DFT results

Hf3C2N [P-3m1, #164] by r2SCAN+rVV10 → shear modulus 206 GPa, Young's modulus 488 GPa
Zr6GaC4 [Cmcm, #63] by r²SCAN → shear modulus 122 GPa, Young's modulus 297 GPa
LaRh5P2 [Immm, #71] by r²SCAN → shear modulus 69 GPa, Young's modulus 185 GPa
MnNb4S8 [P63/mmc, #194] by r²SCAN → shear modulus 49 GPa, Young's modulus 117 GPa
CoV2Se4 [C2/m] by r²SCAN → shear modulus 44 GPa, Young's modulus 109 GPa
Cu2HgSiSe3S [Cm] by r2SCAN+rVV10 → shear modulus 26 GPa, Young's modulus 70 GPa
Pd5S2 [C2/c, #15] by r2SCAN+rVV10 → shear modulus 29 GPa, Young's modulus 81 GPa
Sc5NbN6 [C2/m] by r²SCAN → shear modulus 179 GPa, Young's modulus 427 GPa
Pu2Al3Ge3 [Pmmm, #47] by r2SCAN+rVV10 → shear modulus 65 GPa, Young's modulus 156 GPa
TaNiAs [Pnma] by r²SCAN → shear modulus 75 GPa, Young's modulus 200 GPa
In26GaP27 [F-43m] by r2SCAN+rVV10 → shear modulus 34 GPa, Young's modulus 89 GPa
CuAl31O48 [R3, #146] by r²SCAN → shear modulus 162 GPa, Young's modulus 402 GPa
ZnZrN2 [I41/amd, #141] by r2SCAN+rVV10 → shear modulus 91 GPa, Young's modulus 236 GPa
rock-salt scandium monosulfide by GGA-PBEsol → shear modulus 58 GPa, Young's modulus 149 GPa
6H-perovskite LiBa3Ir2O9 by r²SCAN → shear modulus 40 GPa, Young's modulus 104 GPa
calcite-type ferric borate [R-3c, #167] by r2SCAN+U+rVV10 → shear modulus 105 GPa, Young's modulus 269 GPa [experimental value: shear modulus 115.1 GPa (trigonal, 298 K, Hill average from measured single-crystal stiffnesses, Brillouin scattering)]